{"formula": "orthorhombic TaMnPbO5", "sg": "No. 55", "xc": "r2SCAN", "formation energy from the elements [eV atom⁻¹]": -2.31}
{"formula": "monoclinic Pd5As2Se8", "sg": "No. 15", "xc": "r2SCAN+rVV10", "volume per atom [Å3/atom]": 21.6}
{"formula": "ScAl14N15", "sg": "Cmc21", "xc": "r2SCAN", "modulus of rigidity [GPa]": 122, "Young modulus [GPa]": 306}
{"formula": "cubic Sb3AsO6", "sg": "No. 198", "xc": "HSE06", "formation energy from the elements [eV atom⁻¹]": -1.21}
{"formula": "trigonal Al2La3I4", "sg": "No. 164", "xc": "r2SCAN", "volume per atom [Å3/atom]": 37.3}
{"formula": "Be2SiS4", "sg": "Pmn21", "xc": "r2SCAN+rVV10", "crystallographic density D_x [g/cm³]": 2.43, "decomposition energy ΔE_d (compound minus competing phases) [meV/atom]": 40, "cohesive energy E_c [eV atom⁻¹]": 4.55}
{"formula": "tetragonal Al3GaAs4(211) slab", "sg": "No. 121", "xc": "r2SCAN", "surface energy σ [J/m²]": 0.99}
{"formula": "SrSc2O4", "sg": "Pnma", "xc": "r2SCAN", "pressure dependence of the mean index of refraction d⟨n⟩/dP [10⁻³ per GPa]": 0.93, "largest stress-optical coefficient [per TPa]": 1.18, "largest longitudinal-mode acousto-optic figure of merit [10⁻¹⁵ s³/kg]": 0.11, "maximum Brillouin figure of merit n⁷p²/(ρv) [10⁻⁹ m² s/kg]": 13.1}
{"formula": "ZrSe3", "sg": "P21/m", "xc": "G0W0@r2SCAN, with spin-orbit coupling where it matters, at 300 K", "p-type DOS effective mass m_d* at the G₀W₀ level [m_e]": 0.95}
{"formula": "Ta3Te2", "sg": "I4/mmm", "xc": "r2SCAN+rVV10", "crystallographic density D_x [g/cm³]": 11.86, "decomposition energy ΔE_d (compound minus competing phases) [meV/atom]": 16, "cohesive energy E_c [eV atom⁻¹]": 6.29, "DOS at the Fermi level [per eV per atom]": 0.45}
{"formula": "tetragonal Zr2Mg3", "sg": "No. 139", "xc": "r2SCAN", "crystallographic density D_x [g/cm³]": 3.72, "cohesive energy E_c [eV atom⁻¹]": 3.32, "DOS at the Fermi level [per eV per atom]": 0.526}
{"formula": "rhombohedral Mg2Li2GeSe", "sg": "No. 166", "case": "temperature: 300", "xc": "Boltzmann equation in PET-MAD, on a structure that the potential relaxed and DFT didn't", "average lattice thermal conductivity at room temperature from the Boltzmann transport equation with a machine-learned potential [W/m·K]": 4.57, "lattice thermal conductivity along the most conductive direction at room temperature from the Boltzmann transport equation with a machine-learned potential [W/m·K]": 4.69, "κ_L along the lowest-κ direction at room temperature (MLIP, BTE) [W/m·K]": 4.33, "ratio of largest to smallest principal lattice thermal conductivity at room temperature from the phonon Boltzmann equation with a machine-learnt potential": 1.08, "average isotopically pure lattice thermal conductivity at room temperature (BTE, machine-learning potential) [W/m·K]": 4.72, "average fractional linewidth Γ/ω at room temperature from the phonon BTE with an ML potential [%]": 2.17}
{"formula": "hexagonal Sn2Mg6Ca3Si3(11-23) slab", "sg": "No. 176", "xc": "r2SCAN", "surface energy σ [J/m²]": 0.82}
{"formula": "tetragonal InZn2AgTe4(102) slab", "sg": "No. 82", "xc": "r2SCAN+rVV10", "remark": "may be polar", "surface energy σ [J/m²]": 0.51}
{"formula": "tetragonal Sn2Ag2Ba(103) slab", "sg": "No. 139", "xc": "r2SCAN", "surface energy σ [J/m²]": 0.58}
{"formula": "monoclinic RuZnS4", "sg": "No. 14", "xc": "HSE06", "calculated smallest direct band-gap energy E_g,dir [eV]": 1.38, "bandgap calculated with spin–orbit coupling (SOC) [eV]": 1.38, "crystallographic density D_x [g/cm³]": 5.09, "decomposition energy ΔE_d (compound minus competing phases) [meV/atom]": 130}